{"formula": "LaYIn4", "sg": "P6/mmm, #191", "xc": "r2SCAN", "formation energy [eV/atom]": -0.60}
{"formula": "Ba2ZrMoO6", "sg": "I4/mmm", "xc": "r2SCAN+U", "formation energy [eV/atom]": -3.16}